{"formula": "gaseous PdCp2⁻", "case": "rearranged, anion of: bis(cyclopentadienyl)palladium", "xc": "ωB97M-V//ωB97X-D3(BJ)", "2S+1 (ground state)": 2}